Crystal	Symmetry	System	Method	Remark	Result
zinc-blende GaAs	F-43m	W on Ga's site, charge 0, spin 1/2, about D2d symmetry, nucleus: As with 4 Ga at 2.45 to 2.46 Å, 6.17 Å from the atom with the most spin, mean of 4 alike	PBEsol on HSE06 geometries	the ground state is unsure; the isotropic part lacks core polarization; in a test radical the isotropic part was over 25% off the all-electron value	isotropic ⁷⁵As hyperfine coupling a 11.3 MHz; axial ⁷⁵As hyperfine coupling b (A∥ = a + 2b) 1.73 MHz
otherwise clean Ge(001)-2×1	-	reaction F* + H* → HF(g) (recombinative desorption) at neighbouring atoms of two dimers in one row (Ge-F and Sn-H), 2.56 nm² cell	transition-state theory on HSE06-D3(BJ)//r2SCAN+rVV10	r2SCAN+rVV10 missed its lab check on barriers	log10 of the rate constant of crossing the barrier in s⁻¹ (300 °C) 0.7; log10 of the rate constant of crossing the barrier in s⁻¹ (400 °C) 2.5; log10 of the rate constant of crossing the barrier in s⁻¹ (500 °C) 3.8
bare zinc-blende ZnS(110)	-	surface S atom (bonded to 3 Zn, and to Mo of the adsorbate; 0.2 Å below the adsorbate-free surface's top heavy atom) beside intact adsorbed MoO2Cl2, coverage 0.82 per nm²	PBEsol ΔSCF on r2SCAN+rVV10 geometries	its lab check passed, but had no case like this	core-level S 2p3/2 binding energy (from the vacuum level of the adsorbate-free surface, calibrated to one measured line) 167.61 eV; core-level S 2p3/2 binding-energy shift (relative to the substrate's own line) 0.44 eV
aqueous cleavage of the Ti-N bond of Ti(OH)3-NHTi(OH)3 (a cluster model of the oxidised surface of a nitride of Ti) by oxalic acid	-	pathway with the entering group first bound to the metal, at 1 M etchant with 3 more explicit waters	PBE0-D3(BJ)/SMD//B3LYP-D4	this method missed its lab check; the metal has fewer neighbors than in many solids, so may react far more easily than its film; the metal may hold too few waters; ωB97M-V's barriers on metals are below measured ones; forms with a further bridge, which can be much lower, were left out	Gibbs energy barrier at 25 °C (largest rise from the reactants or any minimum reached first) 31.3 kJ/mol; log10 of the Eyring rate per bond in s⁻¹ (25 °C, 1 mol/L of etchant) 7.3